At the PET-OMAD-S (machine-learned potential) level, Ga2NbTa2 [P4/mbm] (on the lattice of Ta2NbSi2) (remark: without LO-TO splitting) shows a highest optical phonon frequency at Γ of 331 cm^-1.

At the DFT (r2SCAN) level, Na2CdZn3AlGaSe8 [P1] shows a formation energy of -0.94 eV atom⁻¹.

According to hybrid DFT (HSE06), RhNiF6 [R-3] (+1.2% biaxial strain in the (0001) plane) has a net magnetization of 0.38 μ_B/atom.

According to DFT (r2SCAN), AlIn6Sb7 [I-4m2] (remark: doubtful: the gap is so narrow that the bands may be inverted) has an orientationally averaged effective hole mass (harmonic average) of 0.050 m₀.

At the DFT (r2SCAN) level, Hg3CdRh2 [Cmmm] (+3% uniaxial strain along [010], other dimensions held) shows an avg. NN distance r_NN of 2.854 Å, a shortest Cd–X distance (X in the first shell) of 2.897 Å and a longest Cd–X distance (X = first-shell neighbor) of 3.074 Å.

At the hybrid DFT (HSE06) level, BiHfLaO6 [P312] shows a density ρ of 7.626 g/cm³, an avg. NN distance r_NN of 2.132 Å, a lattice parameter a of 5.506 Å, a unit-cell parameter c of 5.163 Å and a mean distance between the hafnium site and the 6 closest atoms of 2.092 Å.

At the AM05 level, Cu2NiSc3 [P4/mmm] (on the lattice of Sc3NiZn2) shows a density of electronic states g(E) within roughly 0.2 eV on either side of the Fermi level of 0.777 states/eV per atom.

According to DFT (PBEsol), InCu2Co [P4/mmm] has a frequency of the lowest Γ-point optical mode (negative values denote imaginary frequencies) of 124.0 cm^-1, a basal-plane resistivity due to electron-phonon scattering at 300 K of 8.868 μΩ cm, a ρ_ph(300 K) along c of 18.55 μΩ cm, a λ_ep of 0.142 and an electronic mean free path ℓ at 300 K of 15.80 nm.

At the vdW-DF-cx level, Sc4PAsSb2 [P2/m] shows a formation energy of -1.25 eV atom⁻¹.

At the hybrid DFT (HSE06) level, CaS2 [Cmcm] shows a calculated energy band gap of 1.58 eV.

According to DFT (PBEsol), W3Ta2Nb [Cmm2] has a bulk elastic modulus of 252 GPa.

According to N12, In3Cd2NaBa6 [Immm] (+2% biaxial strain in the (010) plane) has an average volume per atom of 39.2 A^3/atom.